1. SiTeS [I212121]: HSE06 calculated energy gap 1.8 eV
2. BePRb [P4/nmm, No. 129]: HSE06 calculated energy gap 1.8 eV
3. Mg$_{3}$OSi [C2/c, No. 15]: DD-RSH-CAM calculated energy gap 1.3 eV
4. Mn$_{3}$N [P4/nmm, No. 129]: r²SCAN calculated energy gap 0.0 eV
5. Nd2Se2S [Pnma]: r2SCAN+rVV10 (remark: 4f levels left out) calculated energy gap 0.7 eV
6. Cu$_{2}$O$_{5}$Y$_{2}$ [Pnma, No. 62]: r2SCAN+U calculated energy gap 1.2 eV
7. AgNO$_{3}$ [Pbca, No. 61]: G0W0 with spin-orbit coupling calculated energy gap 4.5 eV
8. O$_{7}$Pb$_{2}$Si$_{2}$Zn [P4$_{2}$/mnm, No. 136]: r²SCAN calculated energy gap 3.5 eV